Calculated properties

[HSE] FeEuGe3 (#107) (remark: doubtful): enthalpy of formation = -0.19 eV per atom
[r²SCAN+SOC] AlMoSi (#43), constrained to the TaAlSi lattice: calculated energy gap = 0.00 eV
[r²SCAN] GaAlZn3CdNa2S8 (#1), constrained to the Ag2CdZn3AlGaS8 lattice: low-frequency dielectric constant = 7.4
[r²SCAN+D3(BJ)] TiHf2Se6 (#148), (0001) plane strained biaxially by +3%, remaining dimensions unchanged: energy difference ΔE with respect to the unstrained lattice = 19.40 meV/atom, average of the two in-plane principal stresses (tension taken as positive) = 4.030 GPa